[PET-OMat-S (machine-learned potential)] Mg2Y3Au3Zn (space group Amm2): shear modulus (Hill average) = 22.69 GPa, Young's modulus (Hill average) = 61.44 GPa, Poisson's ratio (Hill average) = 0.354, longitudinal speed of sound in a polycrystal = 3.534 km/s, transverse speed of sound in a polycrystal = 1.681 km/s, elastic Debye temperature = 199.9 K